DFT results

At the r2SCAN meta-GGA level, polar orthorhombic ZrO2 whose cation sites are 6.25% Y and 3.12% Si, with 1.56% of the O sites vacant to compensate (zero stress, single Zr29Y2SiO63 SQS, homogeneous polarization switching via the tetragonal phase) (remark: the same calculation in r2SCAN+rVV10 missed its lab check; real films switch at far lower fields) shows an E_c (intrinsic, max. path slope, forward) of 14.2 MV/cm and an intrinsic coercive field from the maximum slope of the switching path, backward of 12.3 MV/cm.

At the r2SCAN meta-GGA level, Mg-substituted polar orthorhombic HfO2 with Mg on 3.12% of cation sites and 1.56% of the O sites vacant to compensate it ((001) film, -1% biaxial strain, Hf31MgO63 SQS cell, homogeneous polarization switching with polar and spacer layers interchanged) (remark: the same calculation in r2SCAN+rVV10 missed its lab check; real films switch at far lower fields) shows an E_c (intrinsic, max. path slope, forward) of 16.3 MV/cm and an intrinsic coercive field from the maximum slope of the switching path, backward of 13.8 MV/cm.

According to r2SCAN+rVV10, Bi-substituted polar orthorhombic ZrO2 with Bi on 6.25% of cation sites and 1.56% of the O sites vacant to compensate it (zero stress, single Zr30Bi2O63 SQS, homogeneous polarization switching via the tetragonal phase) (remark: this method missed its lab check; real films switch at far lower fields) has an E_c (intrinsic, max. path slope, forward) of 9.9 MV/cm and an intrinsic coercive field from the maximum slope of the switching path, backward of 4.2 MV/cm.

According to r2SCAN meta-GGA, w-Al0.67Sc0.33N with 6.25% Ge and 2.08% compensating vacancies on the cation sublattice (σ = 0, Al28Sc16Ge3N48 SQS (one configuration), homogeneous P reversal, wurtzite → h-BN-like → inverted wurtzite) (remark: the same calculation in r2SCAN+rVV10 missed its lab check; real films switch at far lower fields) has an E_c (intrinsic, max. path slope, forward) of 15.8 MV/cm and an intrinsic coercive field from the maximum slope of the switching path, backward of 16.7 MV/cm.